| crystal | space group | case | method | density of electronic states g(E) within roughly 0.2 eV on either side of the Fermi level [states/eV per atom] |
|---|---|---|---|---|
| AgCu | P4/nmm | (100) surface, 8.5 Å film | HISS | 0.233 |